Calculated properties

| Crystal | Space group | Functional | Result |
|---|---|---|---|
| Cd2 F9 Pb1 Tl3 | P$\bar{3}$m1, No. 164 | r²SCAN | average Bader charge of Tl 0.88 e; average Bader charge of Pb 1.61 e; average Bader charge of Cd 1.48 e; average Bader charge of F -0.80 e |
| Mn3 Si5 Tm2 | P4/mnc, No. 128 | r²SCAN | average Bader charge of Tm 1.56 e; average Bader charge of Mn 0.09 e; average Bader charge of Si -0.68 e |
| PtZn3 | Pmmn | r²SCAN | average Bader charge of Pt -1.14 e; average Bader charge of Zn 0.38 e |
| C13H8Cl4N2 | P-1 | r2SCAN+rVV10 | average Bader charge of C 0.19 e; average Bader charge of H 0.14 e; average Bader charge of N -1.35 e; average Bader charge of Cl -0.24 e |
| double perovskite LiLa$_{2}$SbO$_{6}$ | - | r²SCAN | average Bader charge of Li 0.91 e; average Bader charge of La 2.18 e; average Bader charge of Sb 3.00 e; average Bader charge of O -1.38 e |
| Eu1 O8 Rb1 S2 | C2/c, No. 15 | r²SCAN | average Bader charge of Rb 0.92 e; average Bader charge of Eu 2.23 e; average Bader charge of S 4.08 e; average Bader charge of O -1.41 e |
| As1 O2 | Pnma, No. 62 | r2SCAN+rVV10 | average Bader charge of As 2.37 e; average Bader charge of O -1.18 e |
| MnNi2Pt9 | P4/mmm | r²SCAN | average Bader charge of Mn 1.13 e; average Bader charge of Ni 0.54 e; average Bader charge of Pt -0.25 e |